PBEsol+DMFT at 600 K predicts that V₃(BO₃)₂ [Pnnm] (double counting: following, bands: pbesol, kelvin: 600) has a share of one kind of magnetic ion in the states at the poorer edge of the gap by DMFT of 55 %.